Task: estimate the r²SCAN+rVV10 result for a 5-atom Ni cluster on α-cristobalite SiO2(101) with 4.9 single silanols per nm² (unreacted with the surface) (remark: this method missed its lab check; may include a change of the surface itself; rests on an intact structure that is metastable against reacting with the surface).
Answer: energy of the heaped or upright form less the flat-lying form -0.96 eV

Q: What does PBEsol on rescaled r²SCAN geometries (VASP) give for substitutional S on the C site at the (6,2) double Shockley stacking fault on the (0001) plane in silicon carbide in P6_3mc (4H structure, stacking in Zhdanov notation toward the Si-polar face, net charge 0, ΔE = E(site) − E(bulk h site)) (remark: not checked against measurements; the charge may not stay on the guest; a lower structure may be missing)?
A: The segregation energy in a cubic-stacked layer 0.9 Å from the fault centre towards the cation face is -1.202 eV and the E_site (cubic stacking, 1.6 Å from the fault midplane toward the anion face) is -1.205 eV.

Task: estimate the HSE06 ΔSCF on r²SCAN+rVV10 geometries result for an Al atom (in C2H6Al; bonded to 2 C, and to 2 F of the surface) of reacted AlMe2Cl (split into C2H6Al (on Al and F) and Cl (on Al)) on (0001) surface of AlN with three fluorine atoms for every four outermost aluminum atoms (at a coverage of 1.00/nm²) (remark: its lab check passed, but had no case like this; the slab has an unscreened polarization field; the slab's own field lowers the top's lines by roughly 0.55 eV against the substrate's; its calibration, in a metal, may not carry over; other products may be lower).
Answer: Al 2p3/2 binding energy (referenced to the vacuum level of the adsorbate-free surface, calibrated to one measured line) 81.52 eV

Task: estimate the ωB97M-V//ωB97X-D3(BJ) result for the unimolecular decomposition of RuH2(CO)(g) to RuH(CO)(g) and H(g) (remark: not checked against measurements).
Answer: bond dissociation energy at 0 K 2.85 eV

Task: estimate the HSE06 result for the point defect Mn_Ga in beta-gallium(III) oxide in C2/m (at the 4i position with 6 O nearest neighbours, average bond length 2.00 Å, with elemental reservoirs) (remark: a hybrid suits this metal reservoir poorly; not checked against measurements).
Answer: formation energy with the Fermi level at midgap -0.14 eV, thermodynamically stable charge state at E_F = E_VBM + E_g/2 1 e, ΔE_f(q = +2) with the Fermi energy at the VBM -2.44 eV, ΔE_f(q = +1) with the Fermi energy at the VBM -2.25 eV, ΔE_f(q = 0) with the Fermi energy at the VBM -0.10 eV and ΔE_f(q = -1) with the Fermi energy at the VBM 3.29 eV

Q: What does r²SCAN+rVV10 with PBEsol's Born charges and ε∞ give for rock-salt MgO with 1 Be for Mg in 16 formula units ((111) film at +1% biaxial strain, space group Cm, pseudocubic axes a ≤ b ≤ c, single domain at 0 K and fixed strain) (remark: not checked against measurements; r2SCAN+rVV10 misses the rise in permittivity seen in real (Be,Mg)O films)?
A: The cross-plane relative permittivity ε_r from the D–E chord between ±1 MV/cm is 9.95, the P(1 MV/cm) − P(0) along the film normal is 0.79 μC cm⁻² and the electrostatic energy density stored at 1 MV/cm along the film normal is 0.40 J/cm³.

Task: estimate the HSE06 ΔSCF on r²SCAN+rVV10 geometries result for a C atom (bonded to 3 H and N; one of 6 alike) of gaseous tris(dimethylamido)bismuth (Bi(NMe2)3) (isolated molecule) (remark: its lab check passed, but lacked some of these elements).
Answer: C 1s BE (vs. E_vac, one-point calibration to experiment) 290.78 eV and C 1s core-level shift with respect to C bound to 4 H atoms in gaseous CH4 -0.06 eV

Task: estimate the ωB97M-V//ωB97X-D3(BJ) result for gaseous IrF4 (name: iridium tetrafluoride) (remark: not checked against measurements; a ground state's spin is unsure).
Answer: IE_ad 12.26 eV